First-principles data

[HSE06 on r2SCAN geometries] 3C-SiC:Cd (F-43m, [Cd] = 1.5×10²¹ cm⁻³, 3.12% of C sites), periodic array of neutral dopants, at the undoped r2SCAN lattice, no spin-orbit coupling (remark: not checked against measurements): cadmium character of the conduction band edge = 5.4 %, CBM exchange splitting ΔEex (minority − majority) = 0.033 eV